DFT results

V2Mo3 (space group R-3m) by r2SCAN → density of electronic states g(E) within roughly 0.2 eV on either side of the Fermi level 0.585 states/eV per atom
tetragonal NiAgCu₂ (space group P4/mmm, #123) by HSE06 → density of electronic states g(E) within roughly 0.4 eV on either side of the Fermi level 0.296 states/eV per atom
orthorhombic ordered Cd₀.₅Zn₀.₅O (010) (space group Pna2₁, #33), 6.9 Å slab by HSEsol → calculated bandgap 2.2 eV
tetragonal MgLa₂ (110) (space group P4/mmm, #123), 7.9 Å slab by r2SCAN → surface energy σ 0.8 J m-2
NbMo, (110)-cut slab, t ≈ 9 Å, outermost Nb atoms replaced with Ta by BEEF-vdW → density of electronic states g(E) within roughly 0.2 eV on either side of the Fermi level 0.943 states/eV per atom
LaY₄Au₅, (110)-cut slab, t ≈ 10 Å, outermost Au atoms replaced with Ni by r2SCAN → WF 2.9 eV
Cu2CdSiSSe3 (space group Cm), (010) surface, 11.9 Å film by PBEsol → CBM depth below vacuum 4.3 eV
Ti4Cu3Ag3 (space group Amm2) by r2SCAN (remark: not the ground state) → formation enthalpy 0.0 eV/atom
Ni2CuAl2 (space group P3m1), (11-20) surface, 7.9 Å film by r²SCAN+rVV10 → density of electronic states g(E) within roughly 0.2 eV on either side of the Fermi level 0.519 states/eV per atom
tetragonal YSc₂N₃ (001) (space group P4/nmm, #129), 13.8 Å slab by PBEsol → surface energy σ 0.8 J m-2
MnNi5, (10-10) film, about 7 Å thick ({11-20} on the underlying hexagonal axes), with Co for the outermost Ni by HSE06 → calculated bandgap 0.0 eV
rhombohedral MgNi₂In₄ (101̄1) (space group R3̄m, #166), 11.1 Å slab by HSE12s → WF 3.9 eV
CaLaCo4Ge4 (space group P4/mmm), (101) surface, 3.7 Å film by r²SCAN+rVV10 → WF 4.7 eV
monoclinic ordered Mg₀.₅Cd₀.₅S (010) (space group Cm, #8), 4.1 Å slab by PET-MAD-S 1.6 (machine-learned potential) → surface energy σ 0.5 J m-2
tetragonal Sr₂RuZnO₆ (space group I4/m, #87), neutral vacancy on the O sublattice (6-fold site), 40 atoms/cell by HSE06 → density of electronic states g(E) within roughly 0.4 eV on either side of the Fermi level 0.178 states/eV per atom, spin polarization near the Fermi level 91.50 %, net spin magnetization integrated over the cell 10 μB, largest local magnetic moment (spin contribution) 1.768 μB
trigonal W₂V₂S₅Te₃ (space group P3m1, #156), Sb replacing W (next to 6 Te), site fraction 1/6 by PBEsol+DMFT → largest lasting magnetic moment of any d shell in the paramagnetic regime 0.618 μB, largest instantaneous d-electron local moment 1.920 μB